First-principles data

formula; functional; remark; result
tetragonal ZrO2(001) (distorted by relaxation)/cubic TaN(100) stack; r²SCAN+rVV10; "an idealized interface; this method failed its lab check"; "relaxed-ion inverse interface capacitance 0.1 m²/F; EOT increase with ions allowed to relax 0.1 angstrom"
AgAlS2(110)/InF3(10-14) stack; r²SCAN+rVV10; -; "interfacial work of separation 1.66 J m⁻²; shortest distance across the interface 1.70 angstrom; interface dipole Δ -0.14 eV"
Ti3AlN(111)/TaO2(100) stack; r²SCAN+rVV10; -; "interfacial work of separation 3.58 J m⁻²; shortest distance across the interface 2.02 angstrom; junction contact potential 0.26 eV"
LaB6(111)/InGa3N4(010) [wurtzite (11-20)] contact; r²SCAN+rVV10 with HSE06 band edges; this method failed a lab check: a barrier's change between two metals on one substrate; "Schottky barrier height for electrons -0.01 eV; Schottky barrier height for holes 2.20 eV"
GeAsSe(001) with a CdCN2(01-12) overlayer; r²SCAN+rVV10 with HSE06 band edges; -; "valence band offset Ev(CdCN2) − Ev(GeAsSe) 0.18 eV; conduction band offset Ec(CdCN2) − Ec(GeAsSe) 1.50 eV"
SiO2(110) (I-42d) with an Al5C3N(0001) overlayer; r²SCAN+rVV10 with HSE06 band edges; -; "valence band offset Ev(Al5C3N) − Ev(SiO2) 3.26 eV; conduction band offset Ec(Al5C3N) − Ec(SiO2) -2.27 eV"
Fd-3m LiGa(111) on I4/mmm MoSi2(001); r²SCAN+rVV10; -; "interfacial work of separation 1.78 J m⁻²; shortest distance across the interface 2.53 angstrom; junction contact potential -1.40 eV"
P3221 CaIr2P2(0001) on P42/mnm MgH2(110); r²SCAN+rVV10 with HSE06 band edges; -; "valence band offset Ev(CaIr2P2) − Ev(MgH2) 3.55 eV; conduction band offset Ec(CaIr2P2) − Ec(MgH2) -0.66 eV"
Ge/In0.125Al0.5Ga0.375As on Ge(110); HSE06 + SOC; -; "valence band offset Ev(Ge) − Ev(In0.125Al0.5Ga0.375As) 0.815 eV; computed bandgap of Ge 0.716 eV; computed bandgap of In0.125Al0.5Ga0.375As 1.816 eV"
Ag(001)–Ta2C(0001) interface; r²SCAN+rVV10; -; "interfacial work of separation 3.23 J m⁻²; min(W_sep, 2γ_metal) 2.59 J m⁻²; contact angle θ 0 °; interfacial distance 2.32 angstrom"
CrSi on Si(110), with segregated Ga; r²SCAN with HSE06 band edges; this method failed its lab check; "Schottky barrier height for electrons 0.56 eV; Schottky barrier height for holes 0.56 eV"
InP/In0.875Ga0.125As0.5625P0.4375 on InP(110); HSE06 + SOC; -; "conduction band offset Ec(In0.875Ga0.125As0.5625P0.4375) − Ec(InP) -0.223 eV; valence band offset Ev(InP) − Ev(In0.875Ga0.125As0.5625P0.4375) -0.336 eV; computed bandgap of InP 1.384 eV; computed bandgap of In0.875Ga0.125As0.5625P0.4375 0.824 eV"
CuAl2(110)/RbH(100) stack; r²SCAN+rVV10; this method failed a lab check: work of separation; interfacial work of separation 0.79 J m⁻²
amorphous P0.9Ca0.1O2.35 on GaN; dielectric-dependent PBE0; a learned potential made the glass; computed insulator bandgap Eg 8.953 eV
amorphous Mg0.8Hf0.2O1.2 on GaN; r2SCAN; a learned potential made the glass; "insulator mass density ρ 4.739 g/cm3; ε∞ of the gate dielectric 3.189"
Hg0.5Zn0.5S0.25Se0.75/Hg0.625Mg0.375S on InP(001); HSE06 + SOC; -; "conduction band offset Ec(Hg0.625Mg0.375S) − Ec(Hg0.5Zn0.5S0.25Se0.75) 0.110 eV; valence band offset Ev(Hg0.5Zn0.5S0.25Se0.75) − Ev(Hg0.625Mg0.375S) 0.451 eV; computed bandgap of Hg0.5Zn0.5S0.25Se0.75 0.964 eV; computed bandgap of Hg0.625Mg0.375S 1.524 eV"